{"compound": "antimony sulfide (Sb2S3)", "space_group": "#62", "system": "ultrathin sheet, 3-layer-thick film", "method": "PBE+D3(BJ)", "cleavage energy [J m-2]": 0.58}
{"compound": "1T-tin(IV) selenide", "space_group": "#164", "system": "ultrathin sheet, 3-layer-thick film", "method": "PBE+D3(BJ)", "cleavage energy [J m-2]": 0.37}
{"compound": "HfSeTe", "space_group": "#156", "system": "ultrathin sheet, 2-layer-thick film", "method": "PBE+D3(BJ)", "cleavage energy [J m-2]": 0.48}
{"compound": "2H-tin(IV) sulfide", "space_group": "#164", "system": "ultrathin sheet, 2-layer-thick film", "method": "PET-OMAD-S+D3(BJ) (machine-learned potential)", "cleavage energy [J m-2]": 0.52}
{"compound": "InSbSe3", "space_group": "#160", "system": "ultrathin sheet, 1-layer", "method": "r2SCAN+D4", "cleavage energy [J m-2]": 0.25}
{"compound": "PtSnSe4", "space_group": "#12", "system": "ultrathin sheet, 2-layer-thick film", "method": "PBE+D3(BJ)", "cleavage energy [J m-2]": 0.43}
{"compound": "2H-NbS2", "space_group": "P63/mmc", "system": "sheet, 1 layer", "method": "DFT-LDA", "cleavage energy [J m-2]": 0.26}
{"compound": "alpha-germanium monoselenide", "space_group": "#62", "system": "ultrathin sheet, 1-layer", "method": "rev-vdW-DF2", "remark": "doubtful", "cleavage energy [J m-2]": 0.46}
{"compound": "chromium thiophosphate (CrPS4)", "space_group": "#12", "system": "ultrathin sheet, 2-layer-thick film", "method": "rev-vdW-DF2", "cleavage energy [J m-2]": 0.32}
{"compound": "ordered SnSe0.75S1.25", "space_group": "#8", "system": "ultrathin sheet, 1-layer", "method": "PET-OMat-S+D3(BJ) (machine-learned potential)", "cleavage energy [J m-2]": 0.33}
{"compound": "ordered W0.5Mo0.5VO5", "space_group": "#81", "system": "ultrathin sheet, 1-layer", "method": "SevenNet-l3i5+D3(BJ) (machine-learned potential)", "cleavage energy [J m-2]": 0.73}
{"compound": "InBr", "space_group": "Cmcm", "system": "sheet, 2 layers", "method": "DFT-LDA", "cleavage energy [J m-2]": 0.38}
{"compound": "1T-hafnium disulphide", "system": "ultrathin sheet, 2-layer-thick film", "method": "PBE+D3(BJ)", "cleavage energy [J m-2]": 0.42}
{"compound": "CdI2-type MgI2", "space_group": "P-3m1", "system": "sheet, 2 layers", "method": "DFT-LDA", "cleavage energy [J m-2]": 0.12}
{"compound": "InYTe2Cl2", "space_group": "#7", "system": "ultrathin sheet, 2-layer-thick film", "method": "PBE+D3(BJ)", "cleavage energy [J m-2]": 0.23}
{"compound": "Bi2SSeTe", "space_group": "#160", "system": "ultrathin sheet, 2-layer-thick film", "method": "DFT-LDA", "cleavage energy [J m-2]": 0.30}